We ran r²SCAN+rVV10 on the (107) surface of YBiZrO4Cl2 (I4mm) and found that its surface energy σ is 0.78 J/m^2. We ran r2SCAN meta-GGA on the (011) surface of CoFeSi<sub>2</sub> (P2<sub>1</sub>, #4) and found that its surface energy σ is 2.23 J/m^2. We ran r²SCAN+rVV10 on the (01-15) surface of BiSbAsTe3SI (R3m) and found that its surface energy σ is 0.37 J/m^2. When the (010) surface of SnPbSe<sub>2</sub> (P2<sub>1</sub>/c, #14) is calculated with r²SCAN+rVV10, the surface energy σ is 0.28 J/m^2.